First-principles data

compound  space group  theory  shear modulus (Hill average) [GPa]  Young's modulus (Hill average) [GPa]  elastic constant C11 [GPa]  elastic constant C12 [GPa]  elastic constant C13 [GPa]  elastic constant C33 [GPa]
Na2SrSiO4  I-42m  SevenNet-l3i5 (machine-learned potential)  24.54  65.73  142.1  4.62  52.95  108.8